r2SCAN with HSE06 band edges gives a nickel atom occupying a cadmium lattice site in rock salt CdS (in the growth that favours it most) a defect formation energy at the valence band maximum (q = +2) of -0.26 eV, a defect formation energy at the valence band maximum (q = +1) of 0.00 eV, a defect formation energy at the valence band maximum (q = 0) of 0.65 eV and a defect formation energy at the valence band maximum (q = -1) of 2.58 eV.

r2SCAN with HSE06 band edges gives In on Ge's site in zinc-blende GeSi (F-43m) a number of unpaired spins in charge state 0 of 1 and a number of unpaired spins in charge state -1 of 0.00.

DFT (r2SCAN) predicts that the (100) facet of Hf3 O10 Sr4 (#139) (outermost layer Hf3 O10 Sr4, subsurface Hf3 O10 Sr4, from the bulk band edges) has an E<sub>vac</sub> − E<sub>CBM</sub> of 0.40 eV.

DFT (r2SCAN) predicts that Sr on Hf's site next to Y on Hf's site in HfZrO4 (Pc) (an ordered alloy) (remark: the host may rearrange around Sr_Hf–Y_Hf(+1); the host may rearrange around Sr_Hf(+1)) has an E<sub>bind</sub> (Sr<sub>Hf</sub> (q = +1) + Y<sub>Hf</sub> (q = 0) -> (Sr<sub>Hf</sub>-Y<sub>Hf</sub>) (q = +1), positive if bound) of 0.37 eV.

r2SCAN with HSE06 band edges predicts that a fluorine atom occupying a selenium lattice site in Ge1 Ir1 Se1 (#4) (site 2a at 0.34 0.26 0.94, in the growth that favours it most) has a defect formation energy at the valence band maximum (q = +1) of 1.07 eV, a defect formation energy at the valence band maximum (q = 0) of 1.62 eV and a defect formation energy at the valence band maximum (q = -1) of 2.28 eV.

hybrid DFT (HSE06) gives silicon-vacancy-assisted migration of silicon-site boron in C1 Si1 (4H, net charge 0, unpaired electrons: 1) (remark: this method missed its lab check) an E<sub>m</sub> in the (0 0 1) plane of 7.11 eV.

DFT (r2SCAN) predicts that the (100) facet of Al4 Ca3 Zn2 (#12) (outermost layer Ca, subsurface Al) has a work function Φ of 2.88 eV.

DFT (r2SCAN) gives the (10-1) facet of P5 Tm1 (#11) (outermost layer P, subsurface TmP<sub>2</sub>) (remark: 4f levels left out) an isotropic part of the surface stress tensor (positive for tension) of 1.1 N/m.

DFT (r2SCAN) gives the (11-21) facet of Ca1 Pb1 Pd1 (#189) (outermost layer Pd, subsurface Pb) a work function Φ of 3.89 eV.

r2SCAN with HSE06 band edges predicts that a magnesium atom occupying a copper lattice site in Cd1 Cu2 Ge1 S2 Se2 (#42) (in the growth that favours it most) has a defect formation energy at the valence band maximum (q = +1) of -0.05 eV and a defect formation energy at the valence band maximum (q = 0) of 1.16 eV.

r2SCAN+rVV10 with HSE06 band edges predicts that antisite indium on the bismuth sublattice in Bi1 In1 S3 (#11) (in the growth that favours it most) (remark: further charges may be stable) has a defect formation energy at the valence band maximum (q = 0) of 0.16 eV, a defect formation energy at the valence band maximum (q = -1) of 2.22 eV and a defect formation energy at the valence band maximum (q = -2) of 4.29 eV.

hybrid DFT (HSE06) predicts that Ca on Ga's site next to a vacancy of Ga in beta-Ga2O3 (C2/m) (remark: Ca_Ga–v_Ga(-4) may not be converged; Ca_Ga–v_Ga can rearrange into a lower defect) has a total magnetisation (charge state -4) of 0 μ_B.

r2SCAN+rVV10 with HSE06 band edges predicts that an aluminum atom occupying a magnesium lattice site in ordered Mg<sub>0.25</sub>Hg<sub>0.25</sub>Cd<sub>0.5</sub>Se (#121) has a (+1/0) CTL above the VBM of 1.59 eV and a donor ionization energy (+1/0) of 0.01 eV.

hybrid DFT (HSE06) predicts that a random alloy of Al1.875Dy0.125O3 (R-3c) (remark: 4f levels left out) has a theoretical band gap of 7.44 eV.

r2SCAN with HSE06 band edges gives antisite selenium on the zinc sublattice in Rh2 Se4 Zn1 (#227) (in the growth that favours it most) (remark: further charges may be stable) a midgap formation energy of 1.59 eV.

r2SCAN with HSE06 band edges gives a vacant copper site in 2H-YCuO<sub>2</sub> (in the growth that favours it most) (remark: further charges may be stable) a midgap formation energy of 0.51 eV.